Computed values

We ran rev-vdW-DF2 on AlH2(CH3CH(CH3)O) adsorbed on Al-terminated γ-TiAl(110) (remark: this method missed its lab check on binding energies; some starts fell apart, so it may be short-lived) and found that its adsorption free energy in the harmonic approximation at 200 °C and 10 Pa is -0.94 eV, its adsorption free energy in the harmonic approximation at 300 °C and 10 Pa is -0.65 eV and its adsorption free energy in the harmonic approximation at 400 °C and 10 Pa is -0.36 eV.
We ran RPBE//rev-vdW-DF2 on TaBr3 adsorbed on N-terminated ε-TaN(10-11) (remark: the same calculation in rev-vdW-DF2 missed its lab check on binding energies) and found that its adsorption free energy in the harmonic approximation at 200 °C and 10 Pa is -2.58 eV, its adsorption free energy in the harmonic approximation at 300 °C and 10 Pa is -2.27 eV and its adsorption free energy in the harmonic approximation at 400 °C and 10 Pa is -1.96 eV.
We ran rev-vdW-DF2 on SiCl3I adsorbed on the Si-terminated (112) surface of tetragonal WSi2 (remark: this method missed its lab check on binding energies) and found that its adsorption free energy in the harmonic approximation at 200 °C and 10 Pa is 0.76 eV, its adsorption free energy in the harmonic approximation at 300 °C and 10 Pa is 1.01 eV and its adsorption free energy in the harmonic approximation at 400 °C and 10 Pa is 1.26 eV.
When SiBr3Cl on the Mo/Si-terminated (110) surface of tetragonal MoSi2 is calculated with optB88-vdW//rev-vdW-DF2 (remark: the same calculation in rev-vdW-DF2 missed its lab check on binding energies), the adsorption free energy in the harmonic approximation at 200 °C and 10 Pa is -1.21 eV, the adsorption free energy in the harmonic approximation at 300 °C and 10 Pa is -0.95 eV and the adsorption free energy in the harmonic approximation at 400 °C and 10 Pa is -0.70 eV.
When cymene adsorbed on Ru(0001) (cymene: p-cymene) is calculated with optB88-vdW//rev-vdW-DF2 (remark: the same calculation in rev-vdW-DF2 missed its lab check on binding energies), the adsorption free energy in the harmonic approximation at 200 °C and 10 Pa is -1.09 eV, the adsorption free energy in the harmonic approximation at 300 °C and 10 Pa is -0.77 eV and the adsorption free energy in the harmonic approximation at 400 °C and 10 Pa is -0.46 eV.
We ran r2SCAN+rVV10//rev-vdW-DF2 on HI adsorbed on N/Ti-terminated TiN(100) (remark: the same calculation in rev-vdW-DF2 missed its lab check on binding energies) and found that its adsorption free energy in the harmonic approximation at 200 °C and 10 Pa is 0.62 eV, its adsorption free energy in the harmonic approximation at 300 °C and 10 Pa is 0.83 eV and its adsorption free energy in the harmonic approximation at 400 °C and 10 Pa is 1.04 eV.
When CH2NH* on TiSi2(131) (C54 phase, Si/Ti termination, cell with a < b < c) is calculated with RPBE//rev-vdW-DF2 (remark: the same calculation in rev-vdW-DF2 missed its lab check on binding energies), the adsorption free energy in the harmonic approximation at 200 °C and 10 Pa is -0.09 eV, the adsorption free energy in the harmonic approximation at 300 °C and 10 Pa is 0.18 eV and the adsorption free energy in the harmonic approximation at 400 °C and 10 Pa is 0.46 eV.
We ran RPBE//rev-vdW-DF2 on AlH3 adsorbed on Al-terminated RuAl(100) (remark: the same calculation in rev-vdW-DF2 missed its lab check on binding energies) and found that its adsorption free energy in the harmonic approximation at 200 °C and 10 Pa is -0.74 eV, its adsorption free energy in the harmonic approximation at 300 °C and 10 Pa is -0.49 eV and its adsorption free energy in the harmonic approximation at 400 °C and 10 Pa is -0.24 eV.
We ran r2SCAN+rVV10//rev-vdW-DF2 on SiI4 adsorbed at the (011) face of PtSi with Si termination (axis convention b < a < c) (remark: the same calculation in rev-vdW-DF2 missed its lab check on binding energies; a pose with a barely broken bond is lower; some starts fell apart, so it may be short-lived) and found that its adsorption free energy in the harmonic approximation at 200 °C and 10 Pa is 0.55 eV, its adsorption free energy in the harmonic approximation at 300 °C and 10 Pa is 0.82 eV and its adsorption free energy in the harmonic approximation at 400 °C and 10 Pa is 1.07 eV.
When CO2 adsorbed on Al-terminated Al3Ta(110) is calculated with optB88-vdW//rev-vdW-DF2 (remark: the same calculation in rev-vdW-DF2 missed its lab check on binding energies), the adsorption free energy in the harmonic approximation at 200 °C and 10 Pa is 0.15 eV, the adsorption free energy in the harmonic approximation at 300 °C and 10 Pa is 0.40 eV and the adsorption free energy in the harmonic approximation at 400 °C and 10 Pa is 0.65 eV.
When CH3C(CH3)NH/Mo(321) is calculated with rev-vdW-DF2 (remark: this method missed its lab check on binding energies), the adsorption free energy in the harmonic approximation at 200 °C and 10 Pa is -1.03 eV, the adsorption free energy in the harmonic approximation at 300 °C and 10 Pa is -0.75 eV and the adsorption free energy in the harmonic approximation at 400 °C and 10 Pa is -0.48 eV.
When adsorbed HCHO on Si-terminated NbSi2(10-12) is calculated with r2SCAN+rVV10//rev-vdW-DF2 (remark: the same calculation in rev-vdW-DF2 missed its lab check on binding energies; the surface itself rearranges), the adsorption free energy in the harmonic approximation at 200 °C and 10 Pa is -0.76 eV, the adsorption free energy in the harmonic approximation at 300 °C and 10 Pa is -0.50 eV and the adsorption free energy in the harmonic approximation at 400 °C and 10 Pa is -0.23 eV.
When adsorbed CH2CNH on Si-terminated NiSi2(111) is calculated with rev-vdW-DF2 (remark: this method missed its lab check on binding energies), the adsorption free energy in the harmonic approximation at 200 °C and 10 Pa is -0.58 eV, the adsorption free energy in the harmonic approximation at 300 °C and 10 Pa is -0.29 eV and the adsorption free energy in the harmonic approximation at 400 °C and 10 Pa is 0.00 eV.
We ran rev-vdW-DF2 on the CH4 adsorbate on the Si termination of TiSi(210) (axis convention b < c < a) (remark: this method missed its lab check on binding energies) and found that its adsorption free energy in the harmonic approximation at 200 °C and 10 Pa is 0.72 eV, its adsorption free energy in the harmonic approximation at 300 °C and 10 Pa is 0.91 eV and its adsorption free energy in the harmonic approximation at 400 °C and 10 Pa is 1.09 eV.
When SiF3CH3 adsorbed on Ru/Si-terminated CsCl-type RuSi(110) is calculated with r2SCAN+rVV10//rev-vdW-DF2 (remark: the same calculation in rev-vdW-DF2 missed its lab check on binding energies), the adsorption free energy in the harmonic approximation at 200 °C and 10 Pa is 0.78 eV, the adsorption free energy in the harmonic approximation at 300 °C and 10 Pa is 1.00 eV and the adsorption free energy in the harmonic approximation at 400 °C and 10 Pa is 1.22 eV.
When adsorbed cyclo-CHCHCHCHCHCHCHCH on the (111) surface of copper is calculated with optB88-vdW//rev-vdW-DF2 (remark: the same calculation in rev-vdW-DF2 missed its lab check on binding energies), the adsorption free energy in the harmonic approximation at 200 °C and 10 Pa is -0.38 eV, the adsorption free energy in the harmonic approximation at 300 °C and 10 Pa is -0.11 eV and the adsorption free energy in the harmonic approximation at 400 °C and 10 Pa is 0.16 eV.